formula  system  theory  remark  vertical charge transition level above the VBM of amorphous Hf<sub>0.5</sub>Zr<sub>0.5</sub>O<sub>2</sub> (charge +1 → +2) [eV]  E<sub>relax</sub> after vertical transition (+1 → +2) [eV]  mass-weighted displacement ΔQ between charge states +2 and +1 [amu^½ Å]
vacant O site near the boundary between non-crystalline Hf<sub>0.5</sub>Zr<sub>0.5</sub>O<sub>2</sub> and non-crystalline SiO<sub>2</sub>  site in the amorphous SiO<sub>2</sub> film, 3.1 Å off interface 1, CN = 2 (Si)  HSE06 hybrid DFT  one site in one model; a metastable level; a nearby site is lower; a lower state of another sort isn't counted; not converged with the cell's size; this method missed its lab check; includes rebonding  1.32  2.16  11.3